{"compound": "Ge3S4Te2", "space_group": "P3m1", "system": "+1% biaxial strain in the (0001) plane", "method": "r2SCAN-L", "average DOS within approximately ±0.2 eV of the Fermi level [states/eV per atom]": 0.534}
{"compound": "Pd₄NbTi", "space_group": "C2/m", "method": "AM05", "average DOS within approximately ±0.2 eV of the Fermi level [states/eV per atom]": 0.759}
{"compound": "HgNaBr₃", "space_group": "Pm3̄m", "method": "GGA-PBEsol", "average DOS within approximately ±0.2 eV of the Fermi level [states/eV per atom]": 0.170}
{"compound": "InAl₅Pt₄", "space_group": "Cm", "method": "DFT-LDA", "average DOS within approximately ±0.2 eV of the Fermi level [states/eV per atom]": 0.179}
{"compound": "Hf₃Co₂Ge₄", "space_group": "C2/m", "method": "r²SCAN", "average DOS within approximately ±0.2 eV of the Fermi level [states/eV per atom]": 0.533}
{"compound": "AgCuPS4", "space_group": "I-4", "system": "+1.5% biaxial strain in the (001) plane, other dimensions held", "method": "DFT-LDA", "remark": "doubtful: the average over energy may be far from the value at the Fermi level itself, and can even change the other way", "average DOS within approximately ±0.2 eV of the Fermi level [states/eV per atom]": 0.619}
{"compound": "Co₃CrTe₄", "space_group": "P4̄3m", "method": "MGGAC", "average DOS within approximately ±0.2 eV of the Fermi level [states/eV per atom]": 0.560, "spin polarisation of the electronic states near the Fermi level [%]": 47.03, "maximum atom-resolved spin moment [μ_B]": 2.609}
{"compound": "CuAu₃", "space_group": "Pmmn", "method": "LAK", "average DOS within approximately ±0.2 eV of the Fermi level [states/eV per atom]": 0.268}
{"compound": "CrW₃B₄", "space_group": "Imm2", "system": "-1.5% axial strain in the [100] direction", "method": "r²SCAN", "average DOS within approximately ±0.2 eV of the Fermi level [states/eV per atom]": 0.393, "E_strained − E_unstrained [meV/atom]": 3.524, "longitudinal stress in uniaxial tension (+) or compression (−) [GPa]": -7.554}
{"compound": "SnGe", "space_group": "Amm2", "system": "-1% axial strain in the [100] direction", "method": "GGA-PBEsol", "average DOS within approximately ±0.2 eV of the Fermi level [states/eV per atom]": 0.383, "longitudinal stress in uniaxial tension (+) or compression (−) [GPa]": -1.164}
{"compound": "AlB4P4Sb", "space_group": "Imm2", "method": "GGA-PBEsol", "average DOS within approximately ±0.2 eV of the Fermi level [states/eV per atom]": 0.059}
{"compound": "NiCu5", "space_group": "Cmmm", "system": "at 10 GPa", "method": "DFT-LDA", "average DOS within approximately ±0.2 eV of the Fermi level [states/eV per atom]": 0.360}
{"compound": "Ir₃Ta", "space_group": "I4/mmm", "method": "r²SCAN", "average DOS within approximately ±0.2 eV of the Fermi level [states/eV per atom]": 0.513, "G_VRH [GPa]": 209.8, "modulus of elasticity (Hill average) [GPa]": 523.6, "energy relative to the Pm3̄m phase [meV/atom]": 78.95, "ν (Hill average)": 0.247, "polycrystalline longitudinal sound velocity [km s⁻¹]": 5.436}
{"compound": "barium iron tantalate (Ba₂FeTaO₆)", "space_group": "P4/mmm", "method": "DFT-LDA", "remark": "not the ground state", "average DOS within approximately ±0.2 eV of the Fermi level [states/eV per atom]": 0.245, "spin polarisation of the electronic states near the Fermi level [%]": -49.99, "maximum atom-resolved spin moment [μ_B]": 3.333}
{"compound": "Mn2Rh3Ge", "space_group": "P-3m1", "method": "r²SCAN", "average DOS within approximately ±0.2 eV of the Fermi level [states/eV per atom]": 0.256, "spin polarisation of the electronic states near the Fermi level [%]": 49.49, "G_VRH [GPa]": 96.46, "modulus of elasticity (Hill average) [GPa]": 248.5, "C11 [GPa]": 332.5, "C12 [GPa]": 136.5}
{"compound": "MoNiMn₂O₆", "space_group": "R3", "method": "GGA-PBEsol", "remark": "doubtful", "average DOS within approximately ±0.2 eV of the Fermi level [states/eV per atom]": 0.544, "spin polarisation of the electronic states near the Fermi level [%]": -12.34, "maximum atom-resolved spin moment [μ_B]": 3.571}
{"compound": "Sc5Ru4In", "space_group": "P4/mmm", "method": "HSE", "average DOS within approximately ±0.2 eV of the Fermi level [states/eV per atom]": 0.429, "G_VRH [GPa]": 59.26, "modulus of elasticity (Hill average) [GPa]": 153.2, "C11 [GPa]": 247.4, "C12 [GPa]": 72.04, "C13 [GPa]": 78.46}
{"compound": "Zr6AlCrO2", "space_group": "Amm2", "system": "at 8 GPa", "method": "SCAN+rVV10", "average DOS within approximately ±0.2 eV of the Fermi level [states/eV per atom]": 0.656}
{"compound": "CoTa₇", "space_group": "Im3̄m", "method": "r2SCAN-L", "average DOS within approximately ±0.2 eV of the Fermi level [states/eV per atom]": 1.095}
{"compound": "Ru₂Ir₃Cr", "space_group": "Amm2", "method": "GGA-PBEsol", "average DOS within approximately ±0.2 eV of the Fermi level [states/eV per atom]": 0.755}
{"compound": "SnAuBa", "space_group": "P6₃/mmc", "method": "DFT-LDA", "average DOS within approximately ±0.2 eV of the Fermi level [states/eV per atom]": 1.078, "energy relative to the P6̄m2 phase [meV/atom]": 24.38}
{"compound": "Pb₅Pt₂", "space_group": "R3̄m", "method": "HISS+SOC", "average DOS within approximately ±0.2 eV of the Fermi level [states/eV per atom]": 0.446}
{"compound": "BiCeTe", "space_group": "P4/nmm", "system": "under biaxial strain of -3% in the (100) plane", "method": "r²SCAN", "remark": "doubtful: the cells may be in different spin or electronic states, so their differences needn't come from the stated change", "average DOS within approximately ±0.2 eV of the Fermi level [states/eV per atom]": 1.783, "spin polarisation of the electronic states near the Fermi level [%]": 87.46, "maximum atom-resolved spin moment [μ_B]": 0.820}
{"compound": "Ga₄AgPd₃Ca₂", "space_group": "P4̄m2", "system": "(001) in-plane biaxial strain of +1%, no out-of-plane cell relaxation", "method": "mBEEF", "average DOS within approximately ±0.2 eV of the Fermi level [states/eV per atom]": 0.508}
{"compound": "RuSc₆Te₂", "space_group": "P6̄2m", "method": "rSCAN", "remark": "doubtful: the cells may differ in a second way, such as a distortion that only some of them made, so their differences needn't come from the stated change", "average DOS within approximately ±0.2 eV of the Fermi level [states/eV per atom]": 0.987}
{"compound": "2H-niobium(IV) sulfide", "system": "uniaxial [112̄0] strain of +2%, laterally clamped", "method": "r2SCAN+D3(BJ)", "average DOS within approximately ±0.2 eV of the Fermi level [states/eV per atom]": 0.920, "E_strained − E_unstrained [meV/atom]": 4.041, "longitudinal stress in uniaxial tension (+) or compression (−) [GPa]": 3.546}
{"compound": "Ga₂Pd₄Mg₃", "space_group": "P3̄m1", "system": "under biaxial strain of +1.2% in the (0001) plane", "method": "HSE12", "average DOS within approximately ±0.2 eV of the Fermi level [states/eV per atom]": 0.275, "⟨σ∥⟩ (tension positive) [GPa]": 2.538}
{"compound": "YUO4", "space_group": "P4/mmm", "system": "+2.4% biaxial strain in the (001) plane, other dimensions held", "method": "PBEsol+U+SOC", "remark": "doubtful", "average DOS within approximately ±0.2 eV of the Fermi level [states/eV per atom]": 0.203}
{"compound": "cubic perovskite NbBaO₃", "space_group": "Pm3̄m", "system": "3 GPa", "method": "vdW-DF3-opt2", "average DOS within approximately ±0.2 eV of the Fermi level [states/eV per atom]": 0.249}
{"compound": "CdIn₆Ba₂", "space_group": "P3̄m1", "method": "GGA-PBEsol", "average DOS within approximately ±0.2 eV of the Fermi level [states/eV per atom]": 0.521}
{"compound": "AlIrCa₂O₆", "space_group": "C2/m", "system": "in the Ca₂IrGaO₆ lattice", "method": "r²SCAN", "average DOS within approximately ±0.2 eV of the Fermi level [states/eV per atom]": 0.325, "spin polarisation of the electronic states near the Fermi level [%]": -95.27, "maximum atom-resolved spin moment [μ_B]": 1.088}
{"compound": "Cu₂YAl", "space_group": "Fm3̄m", "system": "in the AlYAg₂ lattice", "method": "OFR2", "average DOS within approximately ±0.2 eV of the Fermi level [states/eV per atom]": 0.447, "mean carrier speed at the Fermi energy [10⁵ m/s]": 6.090}